First-principles data

Y$_8$P$_3$NS$_4$ (R-3m); r2SCAN meta-GGA; ħω_p 3.81 eV; rms electron group velocity at E$_F$ 6.79 ×10⁵ m/s; ρ·λ 24.2 ×10⁻¹⁶ Ω m²; minimum plasma frequency 3.49 eV; max. plasma freq. 3.96 eV; electrical resistivity times electron mean free path (ρ·λ) for transport along the best axis 22.8 ×10⁻¹⁶ Ω m²
Pd5Au (C2/m); r2SCAN meta-GGA; saturation magnetic polarisation J$_s$ 0.21 T; spin polarization P at the Fermi energy -66 %
Rh-Ag-Zn compound Rh$_3$AgZn$_4$ (P4/mmm); r2SCAN meta-GGA; bulk modulus K 161 GPa
Mn-Fe compound Mn$_3$Fe (Immm); r2SCAN meta-GGA; ħω_p 2.95 eV; rms electron group velocity at E$_F$ 2.35 ×10⁵ m/s; ρ·λ 15.1 ×10⁻¹⁶ Ω m²; minimum plasma frequency 2.53 eV; max. plasma freq. 3.62 eV; electrical resistivity times electron mean free path (ρ·λ) for transport along the best axis 10.8 ×10⁻¹⁶ Ω m²
TlLuGeTe3 (P21/m); r2SCAN+rVV10; per-atom electron population of the occupied Tl(6s) states 1.9; occupied Tl 6s band center relative to the valence band maximum -5.00 eV; per-atom electron population of the occupied Tl(6p) states 1.0; per-atom electron population of the occupied Lu(5d) states 2.0; per-atom electron population of the occupied Lu(4f) states 14; occupied Lu 4f band center relative to the valence band maximum -5.11 eV
Sr-Cu compound SrCu (P6$_3$/mmc); r2SCAN+rVV10; rigidity modulus 11.2 GPa; Young's modulus of elasticity 29.4 GPa; Poisson's ratio 0.31; ρ$_{calc}$ 4.10 g/cm^3; modulus of hydrostatic compression 25.2 GPa; universal elastic anisotropy index 1.2
Nb-In-Bi compound Nb$_3$InBi$_5$ (P6/mmm); r2SCAN+rVV10; per-atom electron population of the occupied Nb(4d) states 4.3; barycentre of the filled part of the Nb 4d band referenced to the Fermi energy -2.30 eV; per-atom electron population of the occupied In(5s) states 1.9; barycentre of the filled part of the In 5s band referenced to the Fermi energy -4.85 eV; per-atom electron population of the occupied In(5p) states 1.1; per-atom electron population of the occupied Bi(6s) states 1.8
Y-Ru-Sn compound Y$_2$RuSn$_2$ (C2/m); r2SCAN meta-GGA; per-atom electron population of the occupied Y(4d) states 2.0; barycentre of the filled part of the Y 4d band referenced to the Fermi energy -2.04 eV; per-atom electron population of the occupied Ru(4d) states 7.6; barycentre of the filled part of the Ru 4d band referenced to the Fermi energy -1.77 eV; per-atom electron population of the occupied Sn(5s) states 1.3; barycentre of the filled part of the Sn 5s band referenced to the Fermi energy -7.76 eV
CsBeMnSe$_3$ (cesium beryllium manganese selenide) (Cmcm); r2SCAN+rVV10; magnetization M 0.67 Bohr magnetons per atom
CaLaPuN$_3$ (calcium lanthanum plutonium nitride) (P2$_1$/m); HSE06 hybrid DFT; calculated lowest direct bandgap 1.31 eV
Sr2InSn (P21/m); r2SCAN meta-GGA; EFG V$_{zz}$ (In) 4.97 ×10²¹ V/m²; indium electric field gradient (EFG) asymmetry parameter 0.24; absolute value of eQV_zz/h at the indium nucleus 92.8 MHz; highest ν$_{NQR}$(In) 15.4 MHz; EFG V$_{zz}$ (Sn) 4.24 ×10²¹ V/m²; tin electric field gradient (EFG) asymmetry parameter 0.39
Er$_2$(SO$_4$)$_3$ (Pbcn); r2SCAN meta-GGA; conduction-band density-of-states effective mass 0.66 m₀; electron effective density of states (Nc) at 300 K 1.4e+19 cm^-3; energy difference between the first and second conduction bands 0.20 eV; m$_h$ 11 m₀; valence-band density-of-states effective mass 7.6 m₀; N$_v$ at 300 K 5.2e+20 cm^-3